* underdense amorphous InGaZnO4 of density 5.24 g/cm³, O atom (bonded to 2 In, 1 Ga and 1 Zn; to 1 In, 1 Ga and 1 Zn without the defect; 3.41 Å from the defect) at an O vacancy (charge 0; the missing O was bonded to 2 Ga and 1 Zn; nearest metals Zn at 1.4 Å, Ga at 1.7 Å, Ga at 2.8 Å, Ga at 3.6 Å and In at 3.7 Å): r²SCAN (remark: not checked against measurements; a learned potential made the glass; with the core hole its sign may differ) initial-state O 1s binding-energy shift (relative to its element's mean in the defect-free film) 0.29 eV, initial-state O 1s binding-energy shift (relative to the same atom without the defect) 0.29 eV